Simulation summary

Task: estimate the rev-vdW-DF2 result for SiHOC(CF3)(CHC(CF3)(O))* → SiOC(CF3)(CHC(CF3)(O))* + H* on Ru(0001) (remark: not checked against measurements).
Answer: energy change of the surface reaction, each species adsorbed on its own -0.33 eV

Task: estimate the BEEF-vdW on rescaled rev-vdW-DF2 geometries result for a layer of atomic O on the Si-terminated C54-TiSi2(111) surface (axes a < b < c, 10.3 O atoms/nm²) (remark: the same calculation in rev-vdW-DF2 missed its lab check on pure metals; the clean surface is partly reconstructed; metastable, as a structure with one of the layer's atoms under the surface lies lower).
Answer: mean adsorption energy per O atom (O taken from gaseous H2O minus H2, negative if exothermic) -1.18 eV

Task: estimate the HSE06 on r2SCAN geometries (VASP) result for Sb on Si's site at the extrinsic stacking fault on (111) in Si (space group Fd-3m) (charge 0, with its carrier, as in a heavily doped crystal) (remark: not checked against measurements; the cell has little or no gap).
Answer: E_seg at the site nearest the fault plane, negative for binding 0.002 eV and minimum segregation energy among sites near the fault, negative if attractive -0.032 eV

Q: What does DFT (r2SCAN) give for a regular In-O bond near the interface of amorphous SiO2 on amorphous InGaZnO4 (model 2) (0.2 Å into the amorphous SiO2 from interface 2, total charge 0, reaction: In-O + H2O → In-OH + H-O) (remark: one path at one site in one model; the bonds that change differ from those named; the reactants have a lower arrangement; not checked against measurements)?
A: The initial-state energy relative to the isolated neutral site and gas-phase H2O is 0.03 eV.

Task: estimate the r2SCAN+rVV10 result for the reaction Si-N + NH3 → Si-NH2 + H-N of one molecule with one Si-N bond in amorphous SiOCN network in which 11% of the atoms are hydrogen (simulation cell Si40O40N18C10H14) (at one 1.75 Å bond picked for a low transition state and for a low product, with the attacked Si bonded to 2 O and 2 N, and the leaving N to 3 Si at angles of 125° and 126° to the bond, with the molecule beside it, before it reacts) (remark: the glass is a bond-switching model).
Answer: Si–N distance (attacked atom to leaving atom) 1.75 Å, separation between the Si under attack and the incoming molecule's N 3.92 Å, N(molecule)–H(transferred) distance 1.02 Å and leaving N–transferred H separation 3.18 Å

Task: estimate the HISS result for a regular O atom near the interface of amorphous Al2O3 on amorphous InGaZn4O7 (3.0 Å into the amorphous Al2O3 from interface 1, total charge +1, reaction: O-H → H on another O, sought towards the channel's middle) (remark: one path at one site in one model; not checked against measurements).
Answer: forward activation energy 0.18 eV, ETS − EFS 1.67 eV and energy change of the reaction (products minus reactants) -1.49 eV

Q: What does DFT (r2SCAN) give for cubic Rh (space group Fm-3m, #225) (under [210] uniaxial tensile stress)?
A: The spacing of the Rh-Rh neighbours stretched most by the load at 0% strain in tension is 2.687 Å, the spacing of the Rh-Rh neighbours stretched most by the load at 1% strain in tension is 2.709 Å, the spacing of the Rh-Rh neighbours stretched most by the load at 2.5% strain in tension is 2.743 Å, the spacing of the Rh-Rh neighbours stretched most by the load at 5% strain in tension is 2.801 Å, the spacing of the Rh-Rh neighbours stretched most by the load at 7.5% strain in tension is 2.864 Å and the spacing of the Rh-Rh neighbours stretched most by the load at 8.8% strain in tension is 2.899 Å.

Q: What does rev-vdW-DF2//r2SCAN+rVV10 give for the reaction O-H* + Mo(PhEt)2 → O-Mo(PhEt)(PhEt·H)* (Mo(PhEt)2 = bis(ethylbenzene)molybdenum) at a full inhibitor layer of acetic acid (bound by AcOH + OH* → C2H3O2* + H2O; 5.4 per nm²), less one molecule per cell, on amorphous Al2O3 with 7.2 OH per nm² (1.11 nm² cell) (remark: not checked against measurements; a surface atom is drawn up, over an unknown barrier; one patch of a glass that a learned potential made; the reference layer relaxed to a lower form; the slab has a lower form)?
A: The energy change of reaction from isolated reactants to adsorbed products is 1.50 eV.

Task: estimate the harmonic transition-state theory on rev-vdW-DF2 result for the reaction IrCp(CO)2* → Ir(cyclo[CCHCHCHCH])(CO)2* + H* on Ir(211) (remark: this method missed its lab check on barriers; a pose with a barely broken bond is lower; it probably has a faster way to split).
Answer: log₁₀ of the forward rate constant kf (s⁻¹) at 200 °C 7.3, log₁₀ of the forward rate constant kf (s⁻¹) at 300 °C 8.5 and log₁₀ of the forward rate constant kf (s⁻¹) at 400 °C 9.4

Task: estimate the HSE06-D3(BJ)//r2SCAN+rVV10 result for the reaction [C2F3O2]* + Ru(tmm)(CO)3 → [C2F3O2]Ru(tmm)(CO)2* + CO (Ru(tmm)(CO)3 = tricarbonyl(trimethylenemethane)ruthenium) at a full inhibitor layer of CF3COOH (bound by CF3COOH + NH2* → C2O2F3* + NH3; 3.4 per nm²), less one molecule per cell, on non-crystalline Si3N4 with 4.3 surface NH2 and 4.3 surface NH per square nanometer (slab cell with a surface area of 1.16 nm²) (remark: not checked against measurements; its edge-sharing tetrahedra may be unusually reactive; one patch of a glass that a learned potential made; the separated products may be too high; the slab has a lower form).
Answer: reaction energy between isolated reactants and isolated products 1.07 eV

Q: What does scalar-relativistic r2SCAN give for a two-atom system of uncharged Sb and I in free space (lowest-lying state found, measured from the free-atom dissociation limit) (remark: not checked against measurements)?
A: The V(r = 0.35 Å) is 9769.9 eV, the V(r = 0.4 Å) is 6852.8 eV, the V(r = 0.45 Å) is 4955.3 eV, the V(r = 0.5 Å) is 3666.3 eV, the V(r = 0.6 Å) is 2065.3 eV and the V(r = 0.7 Å) is 1223.0 eV.

Task: estimate the RPBE//rev-vdW-DF2 result for SiF3CH3* dissociation to CH3* + SiF3* over the Ru/Si-terminated CsCl-type RuSi(110) slab (remark: DFT didn't follow the whole path; the reactant is unbound in this method, so this means little).
Answer: forward activation barrier from the adsorbed reactant 1.74 eV

Q: What does LAK on r2SCAN geometries give for a Ga atom (bonded to 4 O at 1.82 to 1.90 Å) (the lower in coupling of 2 such) in InGaZnO4 (amorphous, low density, 5.53 g/cm³) (defect-free quenched configuration #7) (remark: such values missed their lab check; a learned potential made the glass)?
A: The C_Q(⁷¹Ga) is -18.5 MHz.

Q: What does ωB97X-D3(BJ) give for the gas-phase ligand exchange Rh(acac)3 + BH3 → RhH(acac)2 + BH2OC(CH3)(CHC(CH3)(O)) (acac: acetylacetonate)?
A: The entropy change of the reaction at 298 K and 1 bar is 45.1 J/(mol K) and the vibrational zero-point term in ΔrH is 12.0 kJ/mol.

Q: What does r2SCAN + T-matrix and Boltzmann transport give for a hafnium atom occupying an indium lattice site (Hf_In) in bixbyite In2O3 (In(C2) site, q = +1, without phonon-carrier scattering, n_def = 1e20 cm⁻³) (remark: this method missed its lab check on dopants that give free carriers; the defect's scattering is probably a little low)?
A: The decrease in the lattice contribution to the thermal conductivity at 300 K is 4.4 % and the thermal resistivity increment ΔW (300 K) is 3.4 m K/kW.

Task: estimate the LC-ωPBE-D3(BJ)/SMD//B3LYP-D4 result for the Si–N bond-breaking reaction of Si(NH2)3-N(SiH3)2 (a cluster representing silicon nitride) with F⁻ and NH4⁺ in water (3 extra explicit H2O, [preassociated etchant] = 1 M, associative mechanism) (remark: this method missed its lab check; the change with temperature is unreliable; probably overstates the barrier, as another protonated group would leave first; ωB97M-V's Si-N barriers are far below those from measured etch rates).
Answer: common logarithm of the transition-state theory (TST) rate per bond per second with 1 molar pre-associated etchant at 80 °C 1.3